Relaxed structures from a DFT study of Be on B's site next to a vacancy of B in BAs (F-43m)

They can include metastable forms and reference structures, such as a clean host or a free molecule. Learned potentials proposed many of the starting structures, and made any amorphous part.

A periodic cell (As128B126Be, charge -2), relaxed in r2SCAN:
255
Lattice="-9.5691 9.5691 9.5691 9.5691 -9.5691 9.5691 9.5691 9.5691 -9.5691" pbc="T T T"
B 9.558 7.185 -7.178
B 7.171 9.571 -7.172
As 8.369 5.986 -5.971
As 5.976 8.38 -5.967
As 10.764 8.37 -5.982
As 8.369 10.765 -5.975
As 5.974 13.154 -5.975
B 4.784 4.817 -4.751
B 7.175 7.189 -4.766
B 11.968 7.167 -4.794
B 4.787 9.576 -4.764
B 7.171 11.957 -4.774
As 3.588 3.602 -3.576
As 8.371 3.595 -3.585
As 10.77 5.975 -3.594
As 8.376 8.38 -3.574
As 5.971 10.777 -3.562
As 5.98 6.036 -3.528
As 3.583 8.411 -3.545
B 4.785 2.398 -2.388
B 9.561 2.389 -2.387
B 2.4 4.802 -2.378
B 7.178 4.797 -2.379
B 11.969 4.773 -2.404
B 9.576 7.175 -2.391
B 2.38 9.623 -2.374
B 7.196 9.59 -2.366
B 4.738 11.973 -2.391
B 4.776 7.272 -2.288
As 3.586 1.199 -1.196
As 8.367 1.196 -1.191
As 1.198 3.595 -1.189
As 5.978 3.597 -1.189
As 10.769 3.582 -1.201
As 15.549 3.582 -1.204
As 3.579 6.011 -1.16
As 8.385 5.981 -1.188
As 13.164 5.971 -1.205
As 1.204 8.383 -1.183
As 3.61 10.758 -1.15
As 5.973 13.145 -1.201
As 6.046 8.496 -1.034
B 2.348 11.984 -0.066
B 4.779 -0.001 -0.001
B 9.568 -0.001 0.002
B 14.348 0 -0.001
B 2.393 2.396 0.003
B 7.174 2.394 0.001
B 11.964 2.388 -0.002
B 16.738 2.384 -0.001
B 4.787 4.796 0.007
B 9.58 4.779 0.001
B 14.356 4.778 -0.003
B 7.211 7.178 0.025
B -0.004 9.572 0.003
B 4.768 14.361 -0.023
B 2.386 16.746 -0.005
B 2.367 7.173 0.051
As 6.083 10.583 0.982
As 3.538 13.172 1.126
As 8.374 -1.198 1.198
As 13.157 -1.194 1.2
As 17.933 -1.189 1.198
As 1.194 1.197 1.196
As 5.976 1.196 1.193
As 10.767 1.195 1.198
As 15.544 1.192 1.198
As 3.586 3.595 1.198
As 8.373 3.589 1.196
As 13.163 3.58 1.196
As 1.172 5.969 1.199
As 5.978 5.991 1.21
As 10.786 5.965 1.196
As 8.437 8.337 1.212
As 3.612 8.384 1.156
As 1.207 10.762 1.186
As 1.177 15.558 1.192
B 7.214 9.532 2.343
Be 4.759 11.841 2.264
B 9.58 -2.385 2.399
B 14.354 -2.387 2.401
B 2.391 -0.001 2.39
B 7.172 0 2.386
B 11.965 0.004 2.399
B -0.005 2.388 2.395
B 4.783 2.394 2.387
B 9.567 2.392 2.39
B 14.353 2.387 2.397
B 2.382 4.783 2.395
B 7.175 4.786 2.39
B 11.972 4.775 2.392
B -0.024 7.159 2.399
B 4.742 7.167 2.393
B 9.61 7.154 2.4
B 2.362 9.507 2.39
B -2.395 9.57 2.394
B 0 11.954 2.383
B -2.394 14.36 2.398
B 2.377 14.356 2.361
As 13.158 -3.574 3.605
As 5.98 -1.202 3.583
As 10.77 -1.186 3.599
As 3.592 1.195 3.582
As 8.365 1.196 3.582
As 13.157 1.198 3.6
As 1.194 3.586 3.588
As 5.975 3.59 3.586
As 10.765 3.587 3.588
As -1.21 5.971 3.59
As 3.585 5.971 3.594
As 8.376 5.98 3.586
As -3.59 8.374 3.589
As 1.168 8.356 3.583
As 5.97 8.369 3.56
As 3.543 10.694 3.59
As -1.197 10.767 3.589
As 8.375 10.758 3.568
As 1.201 13.147 3.576
As -3.587 13.178 3.609
As 3.588 15.53 3.57
B 9.575 -4.78 4.788
B 7.179 -2.396 4.78
B 11.972 -2.375 4.809
B 0.004 0.001 4.787
B 4.787 -0.003 4.779
B 9.558 0.01 4.779
B 2.401 2.39 4.777
B 7.168 2.394 4.776
B 11.954 2.396 4.789
B -0.005 4.781 4.785
B 4.775 4.776 4.79
B 9.565 4.785 4.782
B 14.343 4.793 4.777
B -2.401 7.172 4.789
B 2.382 7.17 4.781
B 7.169 7.183 4.77
B 4.768 9.546 4.782
B -4.784 9.574 4.785
B -0.016 9.558 4.791
B 2.38 11.929 4.779
B -2.393 11.966 4.789
B 0.003 14.348 4.779
B 4.797 14.327 4.755
As 5.98 -3.603 5.965
As 10.769 -3.579 5.991
As 3.594 -1.204 5.973
As 8.372 -1.196 5.98
As 1.215 1.196 5.968
As 5.98 1.194 5.978
As 10.749 1.2 5.982
As -1.194 3.588 5.982
As 3.592 3.583 5.984
As 8.359 3.591 5.972
As 13.155 3.599 5.975
As -3.594 5.978 5.981
As 1.194 5.979 5.981
As 5.974 5.983 5.973
As 10.762 5.985 5.977
As -5.978 8.378 5.979
As -1.206 8.371 5.986
As 3.587 8.358 5.982
As 8.367 8.376 5.971
As -3.589 10.769 5.985
As 1.181 10.761 5.983
As 5.975 10.76 5.96
As 3.589 13.139 5.956
B 9.577 -7.172 7.181
B 7.178 -4.79 7.17
B 4.79 -2.4 7.169
B 9.571 -2.382 7.187
B 2.404 -0.004 7.17
B 7.175 0 7.175
B 0.038 2.401 7.157
B 4.785 2.389 7.179
B 9.545 2.403 7.162
B -2.398 4.778 7.181
B 2.399 4.788 7.177
B 7.167 4.792 7.17
B 11.948 4.789 7.17
B -4.789 7.184 7.171
B -0.004 7.174 7.18
B 4.78 7.172 7.18
B 9.561 7.183 7.17
B -2.399 9.567 7.184
B 2.389 9.564 7.173
B 7.172 9.574 7.167
B 4.785 11.955 7.165
As -1.135 1.214 8.342
As 8.371 -3.592 8.372
As 1.213 -1.201 8.369
As 5.982 -1.199 8.37
As 3.594 1.195 8.373
As 8.369 1.198 8.372
As 1.211 3.596 8.37
As 5.979 3.591 8.373
As 10.728 3.6 8.356
As -5.984 5.989 8.358
As -1.198 5.977 8.374
As 3.592 5.981 8.377
As 8.357 5.993 8.369
As -3.593 8.371 8.376
As 1.195 8.372 8.373
As 5.974 8.378 8.368
As 10.761 8.375 8.37
As 3.587 10.762 8.366
B -2.346 2.371 9.534
B 9.565 -9.567 9.568
B 9.552 -4.797 9.578
B 2.404 -2.4 9.565
B 7.174 -2.395 9.569
B 0.024 -0.004 9.565
B 4.787 0.002 9.57
B 2.402 2.395 9.57
B 7.174 2.396 9.569
B 0.008 4.784 9.569
B 4.785 4.787 9.574
B 9.546 4.801 9.557
B -2.395 7.172 9.573
B 2.394 7.178 9.571
B 7.166 7.188 9.567
As 8.36 -5.991 10.765
As 5.979 -3.593 10.764
As 3.594 -1.196 10.763
As 8.369 -1.197 10.765
As 1.209 1.197 10.765
As 5.982 1.203 10.771
As -1.187 3.583 10.757
As 3.593 3.594 10.772
As 8.37 3.593 10.766
As -3.593 5.967 10.76
As 1.2 5.984 10.769
As 5.979 5.987 10.77
As -5.984 8.368 10.763
B 7.166 -4.795 11.965
B 4.785 -2.39 11.957
B 2.401 0.002 11.962
B 0.007 2.391 11.957
B 4.786 2.405 11.973
B -2.375 4.784 11.961
B 2.397 4.791 11.97
B -4.784 7.169 11.956
As -3.552 3.557 13.12
As 3.592 -3.584 13.152
As 1.211 -1.198 13.162
As 3.593 1.203 13.161
As 1.199 3.592 13.159
As -1.185 5.984 13.151
B 0.002 0 14.344
B -2.377 2.393 14.345
B 2.398 -2.39 14.355
B 2.396 2.4 14.358
As 1.196 1.199 15.548
As -1.187 3.581 15.549
B 2.391 0.003 16.744
As -1.198 1.197 17.938

A periodic cell (As128B126Be, charge -2, net moment 2 μB), relaxed in r2SCAN:
255
Lattice="-9.5691 9.5691 9.5691 9.5691 -9.5691 9.5691 9.5691 9.5691 -9.5691" pbc="T T T"
B 9.568 9.568 -9.569
As 8.376 8.373 -8.369
B 7.182 9.57 -7.17
As 5.992 8.376 -5.965
As 8.374 10.763 -5.966
B 4.789 4.788 -4.78
B 7.202 7.161 -4.79
B 11.96 7.168 -4.781
B 4.792 9.588 -4.777
B 9.585 9.551 -4.788
As 10.777 5.946 -3.594
As 5.987 5.983 -3.583
As 8.422 8.327 -3.605
As 3.604 8.376 -3.578
As 5.984 10.799 -3.585
B 7.176 4.771 -2.394
B 11.974 4.764 -2.399
B 9.599 7.128 -2.411
B 4.779 7.162 -2.368
B 2.4 9.57 -2.388
B 4.781 11.981 -2.401
Be 7.25 9.571 -2.32
As 5.975 3.58 -1.198
As 10.766 3.581 -1.198
As 3.58 5.964 -1.195
As 8.366 5.966 -1.203
As 13.157 5.965 -1.195
As 10.704 8.331 -1.159
As 1.2 8.373 -1.193
As 3.604 10.763 -1.196
As 1.199 13.157 -1.198
As 5.964 8.328 -1.147
B 9.568 0.001 -0.002
B 14.359 0.001 0.001
B 2.384 2.385 0.001
B 7.173 2.387 0
B 11.963 2.388 -0.002
B 4.773 4.766 0.006
B 9.566 4.775 -0.004
B 14.358 4.775 -0.005
B 7.158 7.128 0.03
B 2.393 7.173 0.004
B 11.952 7.159 -0.017
B 0 9.568 -0.001
B 4.782 9.551 0.016
B 2.399 11.958 -0.005
As 8.411 8.331 1.135
As 3.589 -1.194 1.192
As 8.372 -1.193 1.198
As 13.163 -1.192 1.201
As 1.192 1.193 1.199
As 5.977 1.193 1.198
As 10.765 1.194 1.195
As 15.555 1.195 1.201
As -1.198 3.588 1.198
As 3.579 3.577 1.199
As 8.371 3.581 1.197
As 13.161 3.583 1.196
As 5.976 5.946 1.208
As 1.194 5.979 1.197
As 10.765 5.967 1.196
As 3.584 8.373 1.207
As 1.2 10.762 1.192
As 6.006 10.765 1.178
As 3.597 13.156 1.191
As 1.198 15.548 1.194
B 7.214 9.554 2.35
B 4.782 -2.389 2.393
B 9.572 -2.383 2.398
B 14.363 -2.384 2.401
B 2.397 -0.005 2.388
B 7.173 0 2.396
B 11.962 0.005 2.392
B -0.005 2.389 2.399
B 4.778 2.384 2.399
B 9.567 2.388 2.394
B 14.357 2.392 2.394
B 2.389 4.78 2.396
B 7.171 4.764 2.404
B 11.959 4.776 2.39
B -0.003 7.18 2.389
B 4.789 7.168 2.39
B 9.551 7.159 2.383
B 2.388 9.564 2.397
B 0.001 11.954 2.384
B 4.8 11.954 2.381
B 2.397 14.349 2.388
B 0.004 16.742 2.393
As 3.59 -3.59 3.589
As 8.373 -3.574 3.6
As 13.163 -3.582 3.593
As 1.207 -1.196 3.583
As 5.974 -1.194 3.596
As 10.77 -1.192 3.594
As 3.581 1.193 3.597
As 8.371 1.194 3.593
As 13.16 1.194 3.59
As 1.191 3.587 3.596
As 5.978 3.576 3.597
As 10.765 3.583 3.591
As -1.199 5.988 3.583
As 3.589 5.979 3.589
As 8.374 5.965 3.589
As 13.151 5.983 3.582
As 1.192 8.375 3.589
As 6 8.371 3.566
As 10.752 8.376 3.56
As -1.199 10.763 3.583
As 3.597 10.761 3.58
As 1.199 13.146 3.579
As -1.195 15.533 3.579
B 9.574 -4.772 4.791
B 7.175 -2.385 4.793
B 11.97 -2.384 4.794
B 4.773 -0.005 4.795
B 9.57 0.001 4.79
B -2.401 2.412 4.781
B 2.382 2.385 4.799
B 7.172 2.383 4.794
B 11.963 2.392 4.787
B -0.005 4.796 4.782
B 4.783 4.78 4.788
B 9.564 4.774 4.789
B -2.399 7.182 4.778
B 2.393 7.18 4.782
B 7.181 7.173 4.775
B 11.95 7.185 4.77
B -0.004 9.568 4.783
B 4.795 9.564 4.773
B -2.395 11.958 4.779
B 2.399 11.954 4.778
B 0.006 14.335 4.773
As 5.977 -3.588 5.983
As 10.767 -3.583 5.987
As 3.566 -1.198 6
As 8.372 -1.192 5.988
As 1.178 1.196 6.005
As 5.971 1.192 5.989
As 10.77 1.195 5.986
As -1.195 3.602 5.982
As 3.583 3.59 5.986
As 8.372 3.581 5.986
As 13.151 3.6 5.984
As -3.592 5.986 5.977
As 1.198 5.99 5.977
As 5.983 5.981 5.977
As 10.758 5.986 5.974
As -1.2 8.376 5.978
As 3.596 8.374 5.974
As 8.374 8.374 5.97
As -3.596 10.764 5.973
As 1.198 10.762 5.976
As 5.989 10.761 5.971
As -1.197 13.149 5.975
As 3.598 13.145 5.977
B 7.177 -4.787 7.175
B 11.954 -4.793 7.181
B 4.775 -2.396 7.18
B 9.571 -2.389 7.182
B 2.351 -0.014 7.213
B 7.172 -0.001 7.181
B 0.008 2.441 7.2
B 4.772 2.387 7.185
B 9.569 2.388 7.181
B -2.394 4.795 7.175
B 2.405 4.811 7.179
B 7.175 4.782 7.177
B 11.953 4.795 7.171
B -4.79 7.183 7.17
B -0.001 7.183 7.175
B 4.793 7.184 7.175
B 9.565 7.179 7.171
B -2.397 9.57 7.172
B 2.397 9.569 7.173
B 7.182 9.568 7.171
B -4.79 11.958 7.174
B 0.001 11.956 7.173
B 4.794 11.952 7.171
As 5.986 -5.988 8.372
As 10.759 -5.987 8.371
As 8.371 -3.588 8.373
As 5.971 -1.195 8.374
As 3.562 1.198 8.384
As 8.371 1.193 8.374
As -3.587 3.601 8.374
As 1.218 3.626 8.37
As 5.975 3.589 8.375
As -5.986 5.987 8.37
As -1.196 5.989 8.373
As 3.6 5.996 8.373
As 8.373 5.981 8.371
As -3.591 8.376 8.369
As 1.198 8.376 8.371
As 5.988 8.377 8.371
As 10.761 8.374 8.37
As -5.986 10.763 8.37
As -1.199 10.763 8.37
As 3.594 10.762 8.371
As -1.08 1.286 8.489
B 7.181 -7.181 9.569
B 9.566 -4.787 9.57
B 7.171 -2.39 9.564
B 4.769 0.001 9.567
B -2.369 2.441 9.577
B 2.386 2.42 9.585
B 7.173 2.389 9.566
B -4.787 4.796 9.564
B 0.004 4.802 9.572
B 4.792 4.798 9.574
B 9.57 4.782 9.566
B -7.18 7.18 9.566
B -2.394 7.183 9.568
B 2.398 7.186 9.571
B 7.183 7.181 9.57
B -4.786 9.569 9.565
As 1.119 1.218 10.687
As 5.974 -3.583 10.758
As 3.561 -1.193 10.753
As 8.37 -1.195 10.761
As 5.971 1.196 10.762
As -1.199 3.625 10.786
As 3.59 3.603 10.762
As 8.372 3.582 10.758
As -3.591 5.99 10.767
As 1.2 5.992 10.769
As 5.988 5.987 10.767
B 4.77 -2.384 11.95
B 2.35 0.026 11.92
B 7.171 -4.774 11.953
B 7.171 0.001 11.956
B 0.016 2.419 11.954
B 4.777 2.397 11.957
B -2.39 4.81 11.973
B 2.397 4.796 11.966
B 7.181 4.776 11.953
As -1.185 1.198 13.13
As 3.566 1.195 13.135
As 5.985 -5.969 13.151
As 5.971 -1.194 13.15
As -3.582 3.59 13.152
As 1.193 3.603 13.158
As 5.977 3.587 13.154
B 4.78 -4.778 14.349
B -0.002 0.001 14.338
B 4.774 0.006 14.343
B -2.383 2.387 14.34
B 2.389 2.397 14.346
B -4.781 4.78 14.351
As 3.581 -1.194 15.539
As 1.193 1.196 15.539
As -1.194 3.589 15.544
As 3.585 3.587 15.546
B 2.387 0.001 16.74
B -0.003 2.389 16.742
As -1.195 1.193 17.94

A periodic cell (As128B126Be, charge -2, net moment 2 μB), relaxed in HSE06:
255
Lattice="-9.5425 9.5425 9.5425 9.5425 -9.5425 9.5425 9.5425 9.5425 -9.5425" pbc="T T T"
As 8.353 8.35 -8.344
B 9.547 7.153 -7.155
B 7.162 9.543 -7.148
As 5.975 8.353 -5.947
B 4.776 4.774 -4.766
B 7.18 7.141 -4.776
B 11.926 7.149 -4.765
B 4.779 9.561 -4.763
As 10.747 5.929 -3.582
As 5.97 5.966 -3.572
As 8.4 8.304 -3.595
As 3.595 8.353 -3.566
As 5.968 10.77 -3.574
As 3.572 13.133 -3.573
B 7.155 4.756 -2.386
B 11.941 4.75 -2.39
B 4.765 7.141 -2.361
B 9.57 7.105 -2.403
B 2.393 9.543 -2.38
B 4.768 11.949 -2.392
Be 7.231 9.544 -2.31
As 5.958 3.57 -1.193
As 10.737 3.571 -1.194
As 3.57 5.948 -1.19
As 8.343 5.948 -1.199
As 13.12 5.95 -1.191
As 1.197 8.35 -1.188
As 3.594 10.733 -1.191
As 1.196 13.121 -1.193
As 5.947 8.304 -1.142
As 10.669 8.306 -1.15
B -0.001 -0.001 0.002
B 9.541 0.002 0
B 14.32 0.001 0.002
B 2.378 2.379 0.002
B 7.153 2.38 0.002
B 11.93 2.381 -0.001
B -0.002 4.769 0.002
B 4.76 4.752 0.007
B 9.539 4.761 -0.002
B 14.318 4.762 -0.003
B 7.138 7.105 0.028
B 11.919 7.138 -0.013
B 2.387 7.153 0.005
B 0.001 9.542 0
B 4.768 9.526 0.017
B 2.393 11.925 -0.004
B 0.001 14.312 -0.002
As 8.392 8.306 1.127
As 3.579 -1.19 1.19
As 8.348 -1.189 1.197
As 13.127 -1.188 1.198
As 1.189 1.19 1.198
As 5.96 1.19 1.196
As 10.735 1.191 1.193
As 15.512 1.192 1.199
As -1.194 3.579 1.197
As 3.57 3.567 1.197
As 8.348 3.571 1.195
As 13.125 3.573 1.194
As 5.96 5.929 1.206
As 10.736 5.949 1.194
As 1.191 5.962 1.196
As 3.574 8.35 1.205
As 1.197 10.732 1.19
As 5.99 10.736 1.176
As 3.587 13.12 1.189
As 1.195 15.505 1.192
B 7.197 9.53 2.342
B 4.769 -2.382 2.388
B 9.545 -2.376 2.393
B 14.323 -2.377 2.395
B 2.39 -0.004 2.383
B 7.153 0 2.392
B 11.929 0.005 2.387
B -0.005 2.383 2.394
B 4.765 2.378 2.394
B 9.541 2.381 2.389
B 14.317 2.386 2.389
B 2.382 4.767 2.391
B 7.151 4.75 2.399
B 11.927 4.762 2.385
B 4.776 7.149 2.385
B 9.529 7.138 2.378
B -0.003 7.16 2.384
B 2.382 9.538 2.391
B 0.001 11.921 2.379
B 4.787 11.922 2.376
B 2.39 14.309 2.383
As 3.579 -3.58 3.581
As 8.35 -3.563 3.592
As 13.126 -3.571 3.585
As 1.204 -1.192 3.575
As 5.957 -1.191 3.588
As 10.74 -1.188 3.585
As -1.192 1.191 3.595
As 3.571 1.19 3.589
As 8.348 1.19 3.585
As 13.124 1.191 3.582
As -3.574 3.59 3.573
As 1.188 3.577 3.588
As 5.961 3.566 3.589
As 10.736 3.573 3.583
As 8.351 5.95 3.579
As -1.196 5.971 3.575
As 3.58 5.963 3.58
As 13.115 5.967 3.573
As 5.986 8.349 3.555
As 1.189 8.352 3.58
As 10.723 8.354 3.551
As -1.196 10.733 3.574
As 3.588 10.732 3.572
As 1.196 13.11 3.571
As -1.191 15.491 3.571
B 9.547 -4.757 4.78
B 7.155 -2.377 4.782
B 11.937 -2.377 4.782
B 0.017 -0.016 4.769
B 4.759 -0.004 4.785
B 9.544 0.001 4.778
B -2.393 2.406 4.768
B 2.375 2.379 4.787
B 7.152 2.377 4.782
B 11.93 2.386 4.776
B -0.005 4.783 4.771
B 4.77 4.767 4.776
B 9.538 4.762 4.777
B -2.392 7.163 4.767
B 2.387 7.161 4.77
B 7.161 7.154 4.763
B 11.917 7.165 4.758
B -0.003 9.542 4.771
B 4.784 9.538 4.76
B -2.388 11.924 4.767
B 2.393 11.921 4.766
B 0.006 14.295 4.761
As 5.96 -3.577 5.968
As 10.738 -3.572 5.972
As 3.554 -1.194 5.987
As 8.348 -1.188 5.973
As 1.175 1.193 5.99
As 5.955 1.19 5.974
As 10.74 1.192 5.97
As -1.191 3.591 5.968
As 3.574 3.581 5.971
As 8.349 3.572 5.97
As -3.581 5.97 5.962
As 1.195 5.974 5.962
As 5.967 5.966 5.961
As 10.729 5.97 5.958
As -1.197 8.353 5.962
As 3.587 8.352 5.958
As 8.351 8.352 5.955
As -3.586 10.734 5.957
As 1.195 10.733 5.961
As 5.973 10.732 5.955
As -1.194 13.113 5.959
As 3.588 13.109 5.962
B 7.157 -4.773 7.156
B 11.92 -4.78 7.162
B 4.762 -2.389 7.162
B 9.544 -2.382 7.164
B 2.341 -0.013 7.198
B 7.152 0 7.163
B 0.012 2.437 7.179
B 4.758 2.381 7.167
B 9.543 2.382 7.162
B -2.387 4.783 7.156
B 2.399 4.799 7.159
B 7.155 4.769 7.158
B 11.92 4.783 7.152
B -4.777 7.163 7.152
B -0.001 7.164 7.156
B 4.781 7.165 7.156
B 9.538 7.16 7.153
B -2.39 9.544 7.153
B 2.391 9.543 7.154
B 7.162 9.542 7.153
B -4.776 11.924 7.155
B 0.001 11.923 7.154
B 4.781 11.919 7.153
As 5.969 -5.97 8.35
As 10.729 -5.97 8.349
As 1.215 3.617 8.348
As -5.969 5.971 8.348
As 8.35 5.965 8.349
As -3.581 8.353 8.347
As 1.196 8.353 8.349
As 5.972 8.354 8.349
As 10.732 8.351 8.348
As -5.97 10.733 8.348
As -1.196 10.734 8.348
As 3.584 10.733 8.349
As 8.348 -3.578 8.351
As 5.954 -1.191 8.352
As 3.551 1.196 8.363
As 8.348 1.191 8.352
As -3.576 3.591 8.352
As 5.958 3.579 8.353
As -1.193 5.973 8.351
As 3.591 5.98 8.351
As -1.072 1.283 8.471
B 7.161 -7.16 9.544
B 7.152 -2.383 9.539
B 4.756 0.002 9.542
B 7.153 2.383 9.541
B -4.773 4.783 9.539
B 0.004 4.79 9.547
B 4.779 4.785 9.548
B -7.16 7.16 9.541
B -2.387 7.164 9.543
B 2.392 7.166 9.546
B 7.163 7.161 9.545
B -4.773 9.542 9.54
B -2.364 2.437 9.555
B 2.381 2.415 9.558
As 5.958 -3.573 10.73
As 3.55 -1.189 10.724
As 8.347 -1.191 10.733
As 1.112 1.216 10.655
As 5.954 1.193 10.733
As 3.58 3.594 10.734
As 8.349 3.572 10.73
As -3.581 5.974 10.739
As 1.197 5.976 10.74
As 5.971 5.971 10.739
As -1.195 3.617 10.759
B 7.151 -4.76 11.921
B 4.757 -2.377 11.918
B 2.343 0.026 11.886
B 7.151 0.001 11.924
B 0.015 2.415 11.924
B 4.764 2.391 11.925
B -2.384 4.799 11.942
B 2.39 4.784 11.934
B 7.161 4.763 11.921
As 5.954 -1.19 13.115
As -1.18 1.196 13.094
As 3.556 1.192 13.099
As -3.572 3.581 13.117
As 1.191 3.594 13.123
As 5.961 3.577 13.119
B 4.767 -4.765 14.311
B -0.001 0.002 14.299
B 4.76 0.007 14.303
B -2.377 2.381 14.302
B 2.382 2.391 14.307
B -4.768 4.767 14.313
As 3.571 -1.19 15.497
As 1.189 1.193 15.497
As -1.191 3.579 15.501
As 3.575 3.577 15.504
B 2.38 0.001 16.694
B -0.003 2.383 16.696
As -1.191 1.191 17.891
